1. Mn6Sn2CN (space group P4/mmm, tetragonal): DFT-r2SCAN resistivity–mean free path product along the worst axis 20.5 ×10⁻¹⁶ Ω m²
2. Hf2TaGa2 (space group P4/mbm, tetragonal): DFT-r2SCAN Drude plasma frequency 3.21 eV, rms electron group velocity at EF 3.45 ×10⁵ m/s, ρλ 17.3 ×10⁻¹⁶ Ω m², minimum plasma frequency 3.11 eV, largest principal value of ωp 3.40 eV, resistivity scaling figure of merit ρλ for the best axis 15.3 ×10⁻¹⁶ Ω m²
3. C18H15AlCl3P (space group P-1): r²SCAN+rVV10 shifted to the HSE06 gap n (λ = 589 nm, E at 36° to c) 1.75, refractive index at 589 nm in a direction 44° from the a axis 1.83, refractive index at 589 nm in a direction 46° from the a axis 1.88
4. CuC10N4H4S4Cl2 (space group P-1): DFT-HSE06 calculated bandgap energy 1.41 eV
5. Sc5Sn2Sb (space group I4/mcm, tetragonal): DFT-r2SCAN electron occupation of the 5s subshell per antimony atom 1.6, band center ε_5s − EF of occupied Sb states -10.04 eV, electron occupation of the 5p subshell per antimony atom 4.0, band center ε_5p − EF of occupied Sb states -3.31 eV
6. CeS2Br2 (space group C2/m, monoclinic): r²SCAN+rVV10 compression modulus 15 GPa
7. Hf2Ni9Cu (space group P4/mmm): DFT-r2SCAN average volume of hafnium atoms by Bader partitioning 11.8 Å3, average volume of nickel atoms by Bader partitioning 12.1 Å3, average volume of copper atoms by Bader partitioning 10.8 Å3
8. Y2NiAg (space group P21/m, monoclinic): DFT-r2SCAN mean atomic volume 22.3 Å^3/atom
9. CeZn11 (space group I41/amd, tetragonal): DFT-r2SCAN formation energy per atom -0.25 eV/atom
10. Tl2IrF6 (space group I4/mmm, tetragonal): DFT-r2SCAN average Bader charge of Tl 0.92 e, average Bader charge of Ir 2.10 e, average Bader charge of F -0.66 e
11. SrV4O8 (space group C2/m, monoclinic): GW (G0W0 from HSE06) calculated bandgap energy 2.28 eV
12. K2PbThTe4 (space group P2/m): r²SCAN+rVV10 formation energy per atom -1.22 eV/atom
13. Pt2Cm5O12 (space group C2/m, monoclinic): DFT-r2SCAN formation energy per atom -2.60 eV/atom
14. NaLaCo4P4 (space group P4/mmm, tetragonal): DFT-r2SCAN electron occupation of the 3p subshell per phosphorus atom 3.7, band center ε_3p − EF of occupied P states -4.63 eV
15. Au8Ga (space group Immm, orthorhombic): DFT-r2SCAN real part of the dielectric function at 633 nm -13, imaginary part of the dielectric function at 633 nm 5.7
16. Ni2FeSnO6 (space group R3): r²SCAN+U electric field gradient (EFG) Vzz at iron nuclei 2.55 ×10²¹ V/m², asymmetry parameter of the electric field gradient at Fe 0.00, electric field gradient (EFG) Vzz at tin nuclei 4.65 ×10²¹ V/m², asymmetry parameter of the electric field gradient at Sn 0.00